Relaxed structures from a DFT study of Hacac adsorbed on Rh(100)

They can include metastable forms and reference structures, such as a clean host or a free molecule. Learned potentials proposed many of the starting structures, and made any amorphous part.

A slab (C5H8O2Rh80), relaxed in rev-vdW-DF2 with the first 48 atoms held:
95
Lattice="10.7803 0 0 0 10.7803 0 0 0 25" pbc="T T F"
Rh 0 0 6
Rh 2.695 0 6
Rh 5.39 0 6
Rh 8.085 0 6
Rh 0 2.695 6
Rh 2.695 2.695 6
Rh 5.39 2.695 6
Rh 8.085 2.695 6
Rh 0 5.39 6
Rh 2.695 5.39 6
Rh 5.39 5.39 6
Rh 8.085 5.39 6
Rh 0 8.085 6
Rh 2.695 8.085 6
Rh 5.39 8.085 6
Rh 8.085 8.085 6
Rh 1.347 1.347 7.906
Rh 4.043 1.347 7.906
Rh 6.738 1.347 7.906
Rh 9.433 1.347 7.906
Rh 1.347 4.043 7.906
Rh 4.043 4.043 7.906
Rh 6.738 4.043 7.906
Rh 9.433 4.043 7.906
Rh 1.347 6.738 7.906
Rh 4.043 6.738 7.906
Rh 6.738 6.738 7.906
Rh 9.433 6.738 7.906
Rh 1.347 9.433 7.906
Rh 4.043 9.433 7.906
Rh 6.738 9.433 7.906
Rh 9.433 9.433 7.906
Rh 0 0 9.811
Rh 2.695 0 9.811
Rh 5.39 0 9.811
Rh 8.085 0 9.811
Rh 0 2.695 9.811
Rh 2.695 2.695 9.811
Rh 5.39 2.695 9.811
Rh 8.085 2.695 9.811
Rh 0 5.39 9.811
Rh 2.695 5.39 9.811
Rh 5.39 5.39 9.811
Rh 8.085 5.39 9.811
Rh 0 8.085 9.811
Rh 2.695 8.085 9.811
Rh 5.39 8.085 9.811
Rh 8.085 8.085 9.811
Rh 1.35 1.35 11.724
Rh 4.048 1.339 11.739
Rh 6.734 1.345 11.734
Rh 9.423 1.333 11.737
Rh 1.352 4.042 11.721
Rh 4.043 4.043 11.729
Rh 6.736 4.043 11.721
Rh 9.441 4.043 11.716
Rh 1.351 6.736 11.724
Rh 6.736 6.739 11.737
Rh 4.052 6.75 11.741
Rh 9.423 6.751 11.743
Rh 1.341 9.433 11.723
Rh 4.039 9.436 11.736
Rh 6.739 9.431 11.754
Rh 9.409 9.428 11.763
Rh 0.021 0.005 13.549
Rh 2.682 0.004 13.548
Rh 5.391 2.705 13.548
Rh 8.093 2.72 13.539
Rh 5.389 5.37 13.55
Rh 8.096 5.363 13.54
Rh 2.682 8.083 13.546
Rh 8.125 0.059 13.617
Rh 0.005 2.698 13.55
Rh 2.697 2.696 13.552
Rh 0.008 5.387 13.55
Rh 2.695 5.389 13.552
Rh 8.114 8.039 13.631
Rh 0.023 8.082 13.553
Rh 5.398 0.017 13.653
Rh 5.383 8.056 13.658
O 7.502 8.149 15.624
C 5.403 9.347 15.618
C 6.055 10.651 15.642
C 6.139 8.087 15.659
O 7.468 10.62 15.697
H 7.705 9.6 15.773
H 4.38 9.325 16.002
H 5.986 5.976 16.056
H 5.916 1.951 16.177
H 4.403 1.027 16.416
H 4.497 6.901 16.439
C 5.498 0.98 16.494
C 5.595 6.929 16.457
H 5.781 0.815 17.549
H 5.94 7.014 17.503

A slab (C5H8O2Rh80), relaxed in rev-vdW-DF2 with the first 48 atoms held:
95
Lattice="10.7803 0 0 0 10.7803 0 0 0 25" pbc="T T F"
Rh 0 0 6
Rh 2.695 0 6
Rh 5.39 0 6
Rh 8.085 0 6
Rh 0 2.695 6
Rh 2.695 2.695 6
Rh 5.39 2.695 6
Rh 8.085 2.695 6
Rh 0 5.39 6
Rh 2.695 5.39 6
Rh 5.39 5.39 6
Rh 8.085 5.39 6
Rh 0 8.085 6
Rh 2.695 8.085 6
Rh 5.39 8.085 6
Rh 8.085 8.085 6
Rh 1.347 1.347 7.906
Rh 4.043 1.347 7.906
Rh 6.738 1.347 7.906
Rh 9.433 1.347 7.906
Rh 1.347 4.043 7.906
Rh 4.043 4.043 7.906
Rh 6.738 4.043 7.906
Rh 9.433 4.043 7.906
Rh 1.347 6.738 7.906
Rh 4.043 6.738 7.906
Rh 6.738 6.738 7.906
Rh 9.433 6.738 7.906
Rh 1.347 9.433 7.906
Rh 4.043 9.433 7.906
Rh 6.738 9.433 7.906
Rh 9.433 9.433 7.906
Rh 0 0 9.811
Rh 2.695 0 9.811
Rh 5.39 0 9.811
Rh 8.085 0 9.811
Rh 0 2.695 9.811
Rh 2.695 2.695 9.811
Rh 5.39 2.695 9.811
Rh 8.085 2.695 9.811
Rh 0 5.39 9.811
Rh 2.695 5.39 9.811
Rh 5.39 5.39 9.811
Rh 8.085 5.39 9.811
Rh 0 8.085 9.811
Rh 2.695 8.085 9.811
Rh 5.39 8.085 9.811
Rh 8.085 8.085 9.811
Rh 4.049 1.34 11.719
Rh 6.741 1.347 11.724
Rh 9.434 1.348 11.733
Rh 1.345 1.351 11.726
Rh 1.341 4.05 11.739
Rh 4.046 4.045 11.721
Rh 6.743 4.038 11.723
Rh 9.439 4.049 11.744
Rh 1.347 6.737 11.747
Rh 6.732 6.74 11.719
Rh 9.428 6.732 11.739
Rh 4.031 6.75 11.746
Rh 1.345 9.429 11.741
Rh 6.738 9.435 11.725
Rh 9.44 9.422 11.739
Rh 4.028 9.417 11.754
Rh 2.703 0.025 13.549
Rh 2.705 2.68 13.541
Rh 2.735 5.359 13.547
Rh 5.407 5.386 13.547
Rh 8.07 5.383 13.543
Rh 8.067 8.087 13.543
Rh 5.398 0.003 13.553
Rh 8.085 0 13.553
Rh 10.778 0.018 13.551
Rh 0.004 2.685 13.558
Rh 5.39 2.695 13.55
Rh 8.083 2.695 13.555
Rh 2.711 8.09 13.643
Rh 5.413 8.084 13.556
Rh 10.767 8.111 13.638
Rh 0.032 5.366 13.669
C 10.669 6.808 15.583
O 2.085 7.89 15.56
C 0.762 7.989 15.658
C 0.28 5.409 15.768
H 9.231 4.736 15.873
H 2.454 5.569 15.866
H 9.638 7.011 15.894
H 0.72 10.1 16.096
H 1.767 3.936 16.228
O 10.099 4.564 16.31
C 1.619 5.019 16.335
C 0.275 9.165 16.478
H 9.961 9.254 16.47
H 1.645 5.27 17.412
H 0.617 9.036 17.521

A slab (C5H8O2Rh80), relaxed in rev-vdW-DF2 with the first 48 atoms held:
95
Lattice="10.7803 0 0 0 10.7803 0 0 0 25" pbc="T T F"
Rh 0 0 6
Rh 2.695 0 6
Rh 5.39 0 6
Rh 8.085 0 6
Rh 0 2.695 6
Rh 2.695 2.695 6
Rh 5.39 2.695 6
Rh 8.085 2.695 6
Rh 0 5.39 6
Rh 2.695 5.39 6
Rh 5.39 5.39 6
Rh 8.085 5.39 6
Rh 0 8.085 6
Rh 2.695 8.085 6
Rh 5.39 8.085 6
Rh 8.085 8.085 6
Rh 1.347 1.347 7.906
Rh 4.043 1.347 7.906
Rh 6.738 1.347 7.906
Rh 9.433 1.347 7.906
Rh 1.347 4.043 7.906
Rh 4.043 4.043 7.906
Rh 6.738 4.043 7.906
Rh 9.433 4.043 7.906
Rh 1.347 6.738 7.906
Rh 4.043 6.738 7.906
Rh 6.738 6.738 7.906
Rh 9.433 6.738 7.906
Rh 1.347 9.433 7.906
Rh 4.043 9.433 7.906
Rh 6.738 9.433 7.906
Rh 9.433 9.433 7.906
Rh 0 0 9.811
Rh 2.695 0 9.811
Rh 5.39 0 9.811
Rh 8.085 0 9.811
Rh 0 2.695 9.811
Rh 2.695 2.695 9.811
Rh 5.39 2.695 9.811
Rh 8.085 2.695 9.811
Rh 0 5.39 9.811
Rh 2.695 5.39 9.811
Rh 5.39 5.39 9.811
Rh 8.085 5.39 9.811
Rh 0 8.085 9.811
Rh 2.695 8.085 9.811
Rh 5.39 8.085 9.811
Rh 8.085 8.085 9.811
Rh 4.057 1.35 11.726
Rh 6.754 1.327 11.748
Rh 1.364 1.361 11.718
Rh 9.429 1.355 11.729
Rh 1.34 4.043 11.742
Rh 4.042 4.049 11.721
Rh 6.74 4.039 11.725
Rh 9.444 4.029 11.743
Rh 4.036 6.735 11.723
Rh 6.745 6.749 11.738
Rh 9.432 6.729 11.733
Rh 1.349 9.432 11.73
Rh 4.048 9.433 11.724
Rh 6.746 9.43 11.743
Rh 9.428 9.428 11.741
Rh 1.322 6.76 11.761
Rh 2.713 0.011 13.541
Rh 2.713 2.699 13.543
Rh 8.069 2.703 13.547
Rh 8.078 5.371 13.546
Rh 5.361 8.08 13.546
Rh 0.038 0.029 13.555
Rh 0.007 2.727 13.615
Rh 5.388 2.693 13.552
Rh -0.001 5.398 13.558
Rh 2.698 5.392 13.557
Rh 5.387 5.385 13.553
Rh 8.02 8.044 13.599
Rh 0.025 8.104 13.627
Rh 2.704 8.092 13.554
Rh 5.382 10.779 13.558
Rh 8.1 0.015 13.688
O 9.277 8.457 15.265
C 9.166 0.104 15.609
C 10.615 0.385 15.566
C 8.599 9.564 15.627
O 0.019 1.81 15.755
H 0.976 1.961 15.919
H 8.575 0.872 16.127
H 6.846 8.426 16.197
H 0.599 9.302 16.348
H 1.813 10.597 16.251
C 7.417 9.303 16.535
C 0.754 10.381 16.477
H 6.747 10.172 16.575
H 0.55 10.65 17.53
H 7.796 9.1 17.553

A slab (C5H8O2Rh80), relaxed in rev-vdW-DF2 with the first 48 atoms held:
95
Lattice="10.7803 0 0 0 10.7803 0 0 0 25" pbc="T T F"
Rh 0 0 6
Rh 2.695 0 6
Rh 5.39 0 6
Rh 8.085 0 6
Rh 0 2.695 6
Rh 2.695 2.695 6
Rh 5.39 2.695 6
Rh 8.085 2.695 6
Rh 0 5.39 6
Rh 2.695 5.39 6
Rh 5.39 5.39 6
Rh 8.085 5.39 6
Rh 0 8.085 6
Rh 2.695 8.085 6
Rh 5.39 8.085 6
Rh 8.085 8.085 6
Rh 1.347 1.347 7.906
Rh 4.043 1.347 7.906
Rh 6.738 1.347 7.906
Rh 9.433 1.347 7.906
Rh 1.347 4.043 7.906
Rh 4.043 4.043 7.906
Rh 6.738 4.043 7.906
Rh 9.433 4.043 7.906
Rh 1.347 6.738 7.906
Rh 4.043 6.738 7.906
Rh 6.738 6.738 7.906
Rh 9.433 6.738 7.906
Rh 1.347 9.433 7.906
Rh 4.043 9.433 7.906
Rh 6.738 9.433 7.906
Rh 9.433 9.433 7.906
Rh 0 0 9.811
Rh 2.695 0 9.811
Rh 5.39 0 9.811
Rh 8.085 0 9.811
Rh 0 2.695 9.811
Rh 2.695 2.695 9.811
Rh 5.39 2.695 9.811
Rh 8.085 2.695 9.811
Rh 0 5.39 9.811
Rh 2.695 5.39 9.811
Rh 5.39 5.39 9.811
Rh 8.085 5.39 9.811
Rh 0 8.085 9.811
Rh 2.695 8.085 9.811
Rh 5.39 8.085 9.811
Rh 8.085 8.085 9.811
Rh 6.724 1.331 11.717
Rh 9.434 1.346 11.73
Rh 4.042 1.355 11.741
Rh 1.356 4.044 11.733
Rh 4.056 4.031 11.743
Rh 6.73 4.046 11.73
Rh 9.438 4.048 11.741
Rh 1.336 6.73 11.738
Rh 4.047 6.735 11.725
Rh 6.759 6.721 11.749
Rh 9.436 6.729 11.743
Rh 1.35 9.439 11.723
Rh 4.036 9.433 11.721
Rh 6.735 9.418 11.726
Rh 9.433 9.427 11.724
Rh 1.325 1.373 11.761
Rh 2.714 5.397 13.546
Rh 5.382 5.405 13.548
Rh 0.005 8.114 13.546
Rh 5.386 10.762 13.543
Rh 8.073 10.762 13.541
Rh 2.687 2.696 13.558
Rh 5.358 2.688 13.615
Rh 8.056 2.655 13.554
Rh 10.762 2.671 13.627
Rh 0.041 5.455 13.599
Rh 2.7 8.088 13.553
Rh 5.392 8.087 13.552
Rh 8.087 8.092 13.559
Rh 2.693 10.777 13.557
Rh 10.774 10.772 13.554
Rh 8.07 5.374 13.689
O 10.407 4.198 15.263
C 7.7 2.851 15.566
C 7.979 4.301 15.608
C 9.297 4.872 15.626
O 6.276 2.665 15.755
H 6.126 1.707 15.914
H 7.208 4.89 16.125
H 8.274 0.873 16.245
H 10.428 6.628 16.199
H 9.565 2.091 16.346
C 8.487 1.932 16.474
C 9.555 6.052 16.537
H 8.682 6.718 16.581
H 8.217 2.133 17.527
H 9.762 5.671 17.553

A slab (C5H8O2Rh80), relaxed in rev-vdW-DF2 with the first 48 atoms held:
95
Lattice="10.7803 0 0 0 10.7803 0 0 0 25" pbc="T T F"
Rh 0 0 6
Rh 2.695 0 6
Rh 5.39 0 6
Rh 8.085 0 6
Rh 0 2.695 6
Rh 2.695 2.695 6
Rh 5.39 2.695 6
Rh 8.085 2.695 6
Rh 0 5.39 6
Rh 2.695 5.39 6
Rh 5.39 5.39 6
Rh 8.085 5.39 6
Rh 0 8.085 6
Rh 2.695 8.085 6
Rh 5.39 8.085 6
Rh 8.085 8.085 6
Rh 1.347 1.347 7.906
Rh 4.043 1.347 7.906
Rh 6.738 1.347 7.906
Rh 9.433 1.347 7.906
Rh 1.347 4.043 7.906
Rh 4.043 4.043 7.906
Rh 6.738 4.043 7.906
Rh 9.433 4.043 7.906
Rh 1.347 6.738 7.906
Rh 4.043 6.738 7.906
Rh 6.738 6.738 7.906
Rh 9.433 6.738 7.906
Rh 1.347 9.433 7.906
Rh 4.043 9.433 7.906
Rh 6.738 9.433 7.906
Rh 9.433 9.433 7.906
Rh 0 0 9.811
Rh 2.695 0 9.811
Rh 5.39 0 9.811
Rh 8.085 0 9.811
Rh 0 2.695 9.811
Rh 2.695 2.695 9.811
Rh 5.39 2.695 9.811
Rh 8.085 2.695 9.811
Rh 0 5.39 9.811
Rh 2.695 5.39 9.811
Rh 5.39 5.39 9.811
Rh 8.085 5.39 9.811
Rh 0 8.085 9.811
Rh 2.695 8.085 9.811
Rh 5.39 8.085 9.811
Rh 8.085 8.085 9.811
Rh 4.044 1.349 11.73
Rh 9.432 1.34 11.741
Rh 1.334 1.364 11.717
Rh 4.042 4.049 11.724
Rh 6.74 4.036 11.723
Rh 9.426 4.043 11.721
Rh 1.345 4.058 11.726
Rh 4.046 6.747 11.743
Rh 6.726 6.745 11.738
Rh 9.437 6.74 11.725
Rh 1.369 6.754 11.749
Rh 1.34 9.429 11.729
Rh 4.048 9.428 11.742
Rh 6.747 9.432 11.733
Rh 9.447 9.444 11.743
Rh 6.715 1.322 11.761
Rh 2.683 2.714 13.54
Rh 10.777 2.714 13.543
Rh 5.396 5.361 13.546
Rh 8.104 8.078 13.546
Rh 10.772 8.07 13.548
Rh 2.666 0.04 13.554
Rh 5.372 0.025 13.627
Rh 8.077 -0.001 13.558
Rh 10.748 0.007 13.615
Rh 5.384 2.704 13.554
Rh 8.083 2.698 13.557
Rh 0.002 5.388 13.552
Rh 2.697 5.383 13.559
Rh 8.09 5.387 13.553
Rh 5.431 8.02 13.6
Rh 2.681 8.101 13.69
O 5.019 9.28 15.263
C 3.91 8.606 15.627
C 2.591 9.177 15.608
C 2.313 10.627 15.566
O 0.89 0.035 15.757
H 0.742 0.994 15.91
H 1.821 8.589 16.125
H 2.89 1.824 16.247
H 5.045 6.856 16.208
H 4.181 0.606 16.343
C 3.103 0.765 16.473
C 4.168 7.429 16.541
H 3.299 6.759 16.582
H 2.835 0.563 17.527
H 4.369 7.812 17.558
